Calculated properties

When Rh5AgIn4 (P4/mmm) is calculated with SG4, the computed bandgap is 0.00 eV.
We ran HSE06 hybrid DFT on a (0001)-oriented film of cobalt metal (Co) (ca. 15 Å thick, outermost cobalt exchanged for iron) and found that its computed bandgap is 0.00 eV.
We ran HSE06 hybrid DFT on the ZrPt6Zn5 (010) surface (Cmmm) (t_film = 6.0 Å) and found that its computed bandgap is 0.00 eV.
We ran DFT (PBEsol) on the (100) surface of Ti3Au4 (I4/mmm) (6.7 Å film) and found that its computed bandgap is 0.00 eV.
When In4AsSb3 (I-42m) is calculated with HSE06 hybrid DFT, the computed bandgap is 0.21 eV.
We ran HSE06 hybrid DFT on NaZnCdInS4 (Cm) and found that its computed bandgap is 2.41 eV.
When HfSnPtS6 (Cm) is calculated with HSE06@PBE, the computed bandgap is 1.98 eV.
We ran DFT (PBEsol) on scandium monosilicide (ScSi) (P2_1/m) and found that its computed bandgap is 0.00 eV. Experimentally, ScSi (Cmcm) has a band gap of 0 eV (metallic, no gap).